First-principles data

When Mo4Se3Te5 in #8 is calculated with r2SCAN (remark: doubtful: it includes the strain energy of another functional's geometry), the formation energy per atom is -0.44 eV/atom.
We ran MACE-MPA-0 (machine-learned potential) on hafnium tin oxide (HfSnO4) in #11 and found that its formation energy per atom is -2.68 eV/atom.
When LiSi2N3 in #36 is calculated with PET-OMat-S (machine-learned potential), the formation energy per atom is -1.21 eV/atom.
We ran MACE-MPA-0 (machine-learned potential) on TaNbCN in #156 and found that its formation energy per atom is -0.63 eV/atom.
When In2GaSb2As in #44 is calculated with PBEsol, the formation energy per atom is -0.11 eV/atom.
We ran MACE-MPA-0 (machine-learned potential) on Hf2TiSiO8 in I-4m2 and found that its formation energy per atom is -3.36 eV/atom.
We ran r2SCAN on GeSi3C3Sn in #6 and found that its formation energy per atom is 0.27 eV/atom.
We ran PBE+D3 on sodium barium strontium phosphide (Na3BaSr2P3) in #38 and found that its formation energy per atom is -0.87 eV/atom.
When RbKBa6 in P-6m2 is calculated with PET-MAD-S 1.6 (machine-learned potential), the formation energy per atom is 0.12 eV/atom.
When intermetallic CaMg4Y in #187 is calculated with PET-MAD-S 1.6 (machine-learned potential), the formation energy per atom is -0.13 eV/atom.
When GeSi5 in Imm2 is calculated with PET-OMat-S (machine-learned potential), the formation energy per atom is 0.01 eV/atom.
We ran r2SCAN on Sn4Se3S5 in Cm (remark: doubtful: it includes the strain energy of another functional's geometry) and found that its formation energy per atom is -0.45 eV/atom.
When SnGeSeTe in #6 is calculated with PBE (remark: doubtful: it includes the strain energy of another functional's geometry), the formation energy per atom is -0.22 eV/atom.
We ran r2SCAN on iron cobalt boride (FeCoB) in #46 (remark: doubtful: it includes the strain energy of another functional's geometry) and found that its formation energy per atom is -0.24 eV/atom.
When Pb3SnGe2P6 in #157 is calculated with LDA, the formation energy per atom is 0.10 eV/atom.
We ran PBEsol on Cd6Te5Se in #8 and found that its formation energy per atom is -0.40 eV/atom.